Task: estimate the HSE06@PBE result for a nanosheet of monoclinic BiSbTe3 (P2_1/m, monoclinic) (number of layers: 1).
Answer: computed smallest direct gap 1.428 eV

Q: What does PBE give for Ni2MnGa (I4/mmm)?
A: The net moment is 1.03 μB per atom.
When Ni2MnGa (phase not stated) is measured, the saturation moment per atom is 1.04 μB (ground-state moment).

Task: estimate the LDA result for arsenic replacing sulfur (next to 3 Mo) in trigonal MoNbS2Se2 (P3m1, trigonal) ((0001)-oriented, in-plane biaxial strain of -0.8%, 1 of 8 sites doped) (remark: doubtful).
Answer: density of states within about 0.4 eV of the Fermi level 0.509 states/eV per atom

Q: What does HSE06@PBE give for a (001)-oriented surface of rutile O2Sn (8.0 Å thin film)?
A: The computed band gap is 2.18 eV.
As measured, bulk O2Sn (rutile, P42/mnm) has a band gap of 3.5 eV.

Task: estimate the WC result for hafnium replacing yttrium in scheelite-type AsO4Y (substitution level 1/4).
Answer: net spin moment of the cell 1 μB and largest spin moment on one atom 0.234 μB

Task: estimate the LDA (VWN) result for rutile O2Ti (+1.2% biaxial strain in the (001) plane).
Answer: computed widest gap near the Fermi level 1.825 eV and computed gap between filled and empty levels 1.825 eV
Measurements on unstrained O2Ti (rutile, P42/mnm) find a band gap of 3.0 eV (bulk).

Task: estimate the PBEsol result for a (100)-oriented surface of tetragonal Hg2In (I4/mmm, tetragonal) (5.5 Å thin film).
Answer: surface energy 0.50 J/m²

Task: estimate the HSE06 result for a (10-10)-oriented surface of 4H-Ge (P6_3/mmc, hexagonal) (10.4-Å-thick slab passivated with hydrogen).
Answer: ionization potential 4.67 eV